GGA-PBEsol gives Pb3Mg2S4Se [R-3m] a hole mass (harmonic mean over directions) of 0.272 m_e, a shear modulus (Hill average) of 32.54 GPa, a Young's modulus (Hill average) of 83.56 GPa, an elastic constant C11 of 98.43 GPa and an elastic constant C12 of 41.89 GPa.
r2SCAN meta-GGA predicts that Ge substituting for Ga in Mg9InGa2 [P4/mmm] (12.5% Ge) (remark: doubtful: the k-mesh, or the interpolation on it, may be too coarse) has a lattice constant a of 4.382 Å and a lattice constant c of 12.99 Å.
PET-OMat-S (machine-learned potential) gives the (100) Mo2V5 surface [C2/m] (4.5 Å thick layer) a surface energy of 2.86 J/m².
HSE06 hybrid DFT predicts that Mo substituting for Al in L12 TiAl3 [Pm-3m] (1 in 24) has a substitution energy of -0.29 eV.